When Mo substitution for Ni at the Σ11 (113)[1$\bar{1}$0] symmetric tilt GB in fluorite NiSi$_{2}$ (area per solute atom of 0.72 nm²) is calculated with GGA-PBEsol (remark: not checked against measurements), the segregation energy from a substitutional site in bulk NiSi2 (negative if bound) (most stable site) is -0.72 eV.